Simulation summary

At the PBEsol level, trigonal F6 Li1 Rb1 Zr1 (#149) (on the lattice of CsLiZrF6) shows a static permittivity of 8.

According to PBEsol, orthorhombic Mg5 S3 Se1 Te1 (#44) (at 2 GPa) has a static permittivity of 7.

According to r2SCAN+D3(BJ)-ATM, alpha′-gallium(III) sulfide (#9) (at 8 GPa) has a static permittivity of 10. When Ga2S3 (γ, F-43m) at ambient pressure is measured, the static permittivity is 7.5 (298 K, infrared reflectivity).

At the PBEsol level, pyrochlore lutetium stannate shows a static permittivity of 22.

According to PBEsol, SrZnO2 (Pnma) has a static permittivity of 14.

According to r2SCAN, RbMgAgTe2 (I-4m2) (-1% uniaxial strain along [001]) has a static permittivity of 10.

At the PBEsol level, Cs2PdH4 (P42/mnm) (+3.6% uniaxial strain along [001]) shows a static permittivity of 6.

According to PBEsol, MgHgZnS3 (P3m1) (remark: doubtful) has a static permittivity of 11.

At the r2SCAN level, rhombohedral F3 O3 Rb3 W1 (#146) (+1.5% shear strain between [1-100] and [11-20]) shows a static permittivity of 7.

At the r2SCAN level, Lu2InBiO6 (R3) shows a static permittivity of 22.

According to PBEsol, rhombohedral Cl6 Cs1 Na2 Rh1 (#148) (on the lattice of CsAg2RhCl6) has a static permittivity of 5.

At the r2SCAN level, Rb2AuAgSe2 (C2/m) shows a static permittivity of 8.